gaseous HfCp, name: (cyclopentadienyl)hafnium | PBE0-D3(BJ)//ωB97X-D3(BJ) (remark: not checked against measurements; more diffuse functions might bind the anion more) | adiabatic electron affinity EA_ad: 0.49 eV | VDE of the anion: 0.45 eV